According to PBEsol, Cl substituting for Sc at the Σ3 (112)[1-10] symmetric tilt grain boundary in L12 Al3Sc (0.61 solute atoms per nm²) (remark: not checked against measurements) has a segregation energy from the same sort of site in bulk Al3Sc (negative if bound) (most stable site) of -1.60 eV.